First-principles data

At the GFN1-xTB (tight binding) level, SiGe (P21) shows a cell volume per atom of 24.8 A^3/atom.
According to DFT-r2SCAN, KLiNb2O6 (R3) has a cell volume per atom of 12.6 A^3/atom.